Calculated properties

1. PtFe in R-3m, (0001)-plane biaxial strain: -3%: PBEsol (remark: not the ground state) density of states within about 0.4 eV of the Fermi level 1.189 states/eV per atom, largest spin moment on one atom 2.258 μB, mean in-plane stress, positive in tension -17.32 GPa [measured: unstrained PtFe (CuAuI type, P4/mmm): ordered moment 2.8 μB (for Fe, 300 K, ordered, moment parallel to c, neutron diffraction)]
2. HfW3S4O4 in Cmmm: r2SCAN+rVV10 density of states within about 0.4 eV of the Fermi level 0.362 states/eV per atom
3. Ag2Li4BiSb in P4/nmm, -0.5% [100] uniaxial strain: LDA density of states within about 0.4 eV of the Fermi level 0.168 states/eV per atom, energy relative to the unstrained cell 0.136 meV/atom, uniaxial stress, positive in tension -0.357 GPa
4. Sn2V4C3Ge3 in P3m1, in the unit cell of Sn2Si4C3Ge3: PBEsol density of states within about 0.4 eV of the Fermi level 0.836 states/eV per atom, spin polarisation near the Fermi level 17.76 %, largest spin moment on one atom 1.847 μB
5. CSi2 in P3m1: revPBE density of states within about 0.4 eV of the Fermi level 0.226 states/eV per atom
6. TaNb in P4/nmm, P4/nmm atomic arrangement with 50% mixed pairs: PBE density of states within about 0.4 eV of the Fermi level 1.350 states/eV per atom, energy relative to the P4/nmm order with 25% unlike pairs -3.374 meV/atom
7. Mo3ReS8 in P-6m2, at 3 GPa: GFN1-xTB (tight binding) (remark: doubtful: it relaxed to a cell whose proportions differ from the given one's by over 8%) density of states within about 0.4 eV of the Fermi level 0.212 states/eV per atom
8. NbC in P63mc, external pressure of 10 GPa: PBEsol density of states within about 0.4 eV of the Fermi level 0.491 states/eV per atom, enthalpy relative to the zinc blende structure -150.2 meV/atom